[TASK] As dangling bond backed by one each of Al, Ga and In, with an O atom added, near the interface of Al2O3 on As-terminated In0.5Ga0.5As(001), in In0.5Ga0.5As, 0.8 Å from the lower As-terminated In0.5Ga0.5As(001)/Al2O3 interface (no. 2) (remark: one site in one model; a metastable level in HSE06; a lower structure may be missing; the passivant also bonds to other atoms; the same calculation in HSE06 missed its lab check): trap energy ET − EV for the +1/0 transition, with respect to the In0.5Ga0.5As valence band = 0.53 eV